hydroxylated monoclinic HfO2(-111), with 2.3 terminal OH and 2.3 bridging OH per nm², Hf atom (in C2H6HfO2; bonded to 2 O, and to 3 O of the surface) of the adsorbed product of the step O-H* + O-Hf(OMe)3* → (O)2Hf(OMe)2* + MeOH (earlier: Hf(OMe)4 monomer binds at O-H and loses OMe as MeOH), coverage 0.76 per nm² by r2SCAN+rVV10 (remark: the product may have lower forms) -> shortest Hf–O bond length 1.91 angstrom, maximum Hf–O bond length 2.12 angstrom, distance from Hf to the nearest surface O atom 1.92 angstrom, d_max(Hf–O_surf) 2.24 angstrom, perpendicular height above the outermost heavy atom of the adsorbate-free substrate 0.4 angstrom